Simulation summary

| Compound | Space group | Theory | Result |
|---|---|---|---|
| BaEuH2I2 | P4mm | r2SCAN+rVV10 | electron effective mass for density of states calculations 0.70 m_e; NC (300 K) 1.5e+19 cm⁻³; energy separation to the next conduction band of the same spin 0.25 eV; density of states effective mass of holes 40 m_e; effective density of states in the valence band at 300 K 6.4e+21 cm⁻³; energy separation to the next valence band of the same spin 0.00 eV |
| Au3In2Sn2 | C2/m | r2SCAN | 5d-projected electron count per Au site in the occupied bands 9.6; Au 5d-band center vs. EF (occupied states) -5.10 eV; 5s-projected electron count per In site in the occupied bands 1.4; In 5s-band center vs. EF (occupied states) -5.26 eV; 5p-projected electron count per In site in the occupied bands 2.0; In 5p-band center vs. EF (occupied states) -3.16 eV |